Calculated properties

In2AlGaP2As2 [Ima2] / B3LYP (remark: doubtful: it includes the strain energy of another functional's geometry) / energy difference ΔE with respect to the P2 ordered configuration: 5.804 meV per atom
HfGe3O8 [P-1, triclinic], P-1 site ordering, fraction of unlike pairs = 41% / PBEsol0 (remark: doubtful: it includes the strain energy of another functional's geometry) / energy difference ΔE with respect to the P2 ordered configuration: -0.761 meV per atom